Computed values

According to BLYP, SrAgSH (P4/nmm) (cell parameters taken from SrAgSF) has an effective mass of electrons of 0.28 m0.
At the DFT (PBEsol) level, AgHgSbS3 (Cc) (cell parameters taken from AgHgAsS3) shows an effective mass of electrons of 0.65 m0.